Simulation summary

With optB86b-vdW, we obtain for Li2SeO3 in C2/m a ρ of 2.84 g cm⁻³ and an E_hull (compound itself excluded from the hull) of 13 meV/atom. With r2SCAN, we obtain for Zr12P13Se11 in Pmm2 a ρ of 5.44 g cm⁻³, an E_hull (compound itself excluded from the hull) of 29 meV/atom, an E_coh per atom of 5.17 eV/atom and a N(E_F) of 0.25 per eV per atom. With r2SCAN, we obtain for NdNiSi in I41md a ρ of 6.58 g cm⁻³ and a N(E_F) of 0.76 per eV per atom. With r2SCAN+rVV10, we obtain for SbO(AsO4) in C2/c a ρ of 4.97 g cm⁻³, an E_hull (compound itself excluded from the hull) of -51 meV/atom and an E_coh per atom of 4.30 eV/atom. Calculations on KSiN2H in Pca21 with r2SCAN+rVV10 yield a ρ of 2.72 g cm⁻³, an E_hull (compound itself excluded from the hull) of 64 meV/atom and an E_coh per atom of 4.37 eV/atom. With r2SCAN, we obtain for InGe2TaO8 in C2/c a ρ of 7.45 g cm⁻³, an E_hull (compound itself excluded from the hull) of 50 meV/atom and an E_coh per atom of 5.58 eV/atom. In experiments on CaTe (Fm-3m), the density is 4.33 g/cm³ (B1) and the cohesive energy is 662 kJ/mol, or 3.43 eV per atom (heats of formation). Calculations on B1 CaTe with r2SCAN+rVV10 yield a ρ of 4.35 g cm⁻³, an E_hull (compound itself excluded from the hull) of -998 meV/atom and an E_coh per atom of 4.29 eV/atom. With r2SCAN, we obtain for ThAu2Cd in Fm-3m a ρ of 13.63 g cm⁻³, an E_hull (compound itself excluded from the hull) of -46 meV/atom, an E_coh per atom of 4.10 eV/atom and a N(E_F) of 0.47 per eV per atom. Experiment gives CuI (marshite, F-43m) a density of 5.62 g/cm³ (298 K). With r2SCAN, we obtain for CuI in F-43m a ρ of 5.86 g cm⁻³, an E_hull (compound itself excluded from the hull) of 26 meV/atom and an E_coh per atom of 2.76 eV/atom. With r2SCAN, we obtain for LaLuSe2S in P21/m a ρ of 6.41 g cm⁻³, an E_hull (compound itself excluded from the hull) of 15 meV/atom and an E_coh per atom of 5.57 eV/atom. Calculations on LiBi3O6 in R3 with r2SCAN+rVV10 yield a ρ of 8.75 g cm⁻³ and an E_coh per atom of 3.97 eV/atom. As measured, BiRhTe (pyrite type) has a density of 10.61 g/cm³ (298 K, X-ray density). Calculations on BiRhTe in P21/c with r2SCAN+rVV10 yield a ρ of 10.06 g cm⁻³, an E_hull (compound itself excluded from the hull) of 15 meV/atom, an E_coh per atom of 4.05 eV/atom and a N(E_F) of 0.22 per eV per atom.